Simulation summary

HSE run on melilite-type Na2LiBe2F7, (110) surface plane, top layer BeF, then 2 F, from the bulk band edges finished: electron affinity = 0.33 eV
r²SCAN run on V5S8 in C2/m, (11-1) surface, ending in S over S and V, from the bulk band edges finished: electron affinity = 5.40 eV
HSE run on FeHfSbO6 in P42nm, (110) surface, ending in 3 O over Fe2Hf2Sb2O6, from the bulk band edges finished: electron affinity = 5.39 eV
r²SCAN run on PbF2 in Fm-3m, (331) surface, ending in F over Pb, from the bulk band edges finished: electron affinity = 1.79 eV
HSE run on monoclinic Hg2SnS2Br2 in P2_1/c, (100) surface plane, top layer Br, then SnS, from the bulk band edges finished: electron affinity = 3.47 eV
r²SCAN run on monoclinic lanthanum calcium borate in C2, (001) surface plane, top layer half a layer of O, then O and LaBO2, from the bulk band edges finished: electron affinity = 1.57 eV
r²SCAN run on monoclinic CuNb3O8 in P2_1/c, (10-1) surface plane, top layer 4 O, then Nb, from the bulk band edges finished: electron affinity = 4.68 eV
HSE run on monoclinic Y2OS2 in P2_1/c, (10-2) surface plane, top layer S, then Y, from the bulk band edges finished: electron affinity = 2.59 eV
HSE run on α-lanthanum disulfide in P2_1/c, (100) surface plane, top layer S, then La, from the bulk band edges finished: electron affinity = 4.65 eV
r²SCAN run on MgAgAs-type ErPtSb, (311) surface plane, top layer Er, then Sb, from the bulk band edges (remark: 4f levels left out) finished: electron affinity = 2.52 eV
HSE run on Rh2O3(III)-type indium(III) oxide, (001) surface plane, top layer O, then In and O, from the bulk band edges finished: electron affinity = 4.51 eV; vs expt.: In2O3 (Ia-3): electron affinity = 4.5 eV
HSE run on orthorhombic K2AuBi in Cmcm, (100) surface plane, top layer K, then AuBi, from the bulk band edges finished: electron affinity = 0.69 eV
r2SCAN+rVV10 run on monoclinic BaGeS3 in P2_1/c, (001) surface plane, top layer BaS, then S, from the bulk band edges finished: electron affinity = 2.44 eV
r²SCAN run on monoclinic SrCu2(SeO3)2Cl2 in P2_1, (101) surface plane, top layer Cl, then CuCl, SeO and SrO, from the bulk band edges finished: electron affinity = 5.88 eV
r²SCAN run on Cu2Ga2TeS3 in C2, (11-1) surface, ending in CuGaTeS over Ga, from the bulk band edges finished: electron affinity = 4.26 eV
HSE run on trigonal SrZn2P2 in P-3m1, (10-11) surface plane, top layer Zn, then P, from the bulk band edges finished: electron affinity = 2.43 eV